Simulation summary

* Ta$_{2}$WMo$_{5}$N$_{8}$ (P3m1): GGA-PBEsol formation enthalpy -0.69 eV per atom